{"formula": "CaHBr", "sg": "P4/nmm, no. 129", "case": "isolated sheet, number of layers: 3", "xc": "PBE+D3", "electron affinity χ [eV]": 2.75}
{"formula": "(11-20) alpha-GeTe surface", "case": "10.6 Å thick film", "xc": "LDA", "electron affinity χ [eV]": 4.44, "measured": "GeTe (R3m): electron affinity 4.2 eV (2e+20 carriers per cm³, from Al-Al2O3-GeTe junction, tunnelling)"}
{"formula": "CsMgCl3", "case": "(11-20)-oriented slab, thickness t ≈ 7 Å (ordered-cell indices)", "xc": "PBEsol+D3(BJ)", "electron affinity χ [eV]": 2.01}
{"formula": "antimonselite (Sb2Se3)", "case": "isolated sheet, number of layers: 2", "xc": "optB88-vdW", "electron affinity χ [eV]": 4.44, "measured": "Sb2Se3 (Pnma): electron affinity 4.15 eV"}
{"formula": "(100) GeSiO4 surface", "sg": "Pmn2_1, no. 31", "case": "5.6 Å thick film", "xc": "revPBE+D3(BJ)", "electron affinity χ [eV]": 5.24}
{"formula": "InGaSe2", "sg": "R3m, no. 160", "case": "isolated sheet, 1L", "xc": "HSE06@PBE", "remark": "doubtful", "electron affinity χ [eV]": 4.15}
{"formula": "CdBr2", "case": "neutral point defect V_Cd in a sheet, supercell of 36 atoms", "xc": "GGA-PBEsol", "electron affinity χ [eV]": 7.30}
{"formula": "beta-Y2Si2O7", "sg": "C2/m", "case": "(110) surface, 5.4 Å film", "xc": "LDA", "electron affinity χ [eV]": 2.61}